First-principles data

Q: What does harmonic transition-state theory on optB88-vdW//rev-vdW-DF2 give for the reaction Ru(acac)2(CO)2* → Ru(acac)2(CO)* + CO* on Ru(10-15) precovered with 4.1 CH3 per nm² (1.69 nm² cell, acac: acetylacetonate) (remark: the same calculation in rev-vdW-DF2 missed its lab check on clean surfaces' barriers; may be too fast, as any rise to the separated fragments isn't counted)?
A: The log₁₀ of the forward rate constant kf (s⁻¹) at 200 °C is 11.8, the log₁₀ of the forward rate constant kf (s⁻¹) at 300 °C is 12.0 and the log₁₀ of the forward rate constant kf (s⁻¹) at 400 °C is 12.2.

Q: What does harmonic transition-state theory on optB88-vdW//rev-vdW-DF2 give for c-[CCH(O)CH2CH2CHCHCH2CH2]* + O* → c-[CCH(O)CH2CH2CCHCH2CH2]* + OH* on Rh(100) (remark: the same calculation in rev-vdW-DF2 missed its lab check on barriers)?
A: The 200 °C forward rate constant per site at unit coverages, log10(k/s⁻¹) is 1.2, the 300 °C forward rate constant per site at unit coverages, log10(k/s⁻¹) is 3.3, the 400 °C forward rate constant per site at unit coverages, log10(k/s⁻¹) is 4.7 and the log10 of the reverse rate constant in s⁻¹ at 300 °C, per site at unit coverages is 0.7.